URuGa5 in P4/mmm by PBEsol+SOC → density of states within about 0.4 eV of the Fermi level 0.851 states/eV per atom, largest spin moment on one atom 1.287 μB, largest orbital moment on one atom, in size 1.423 μB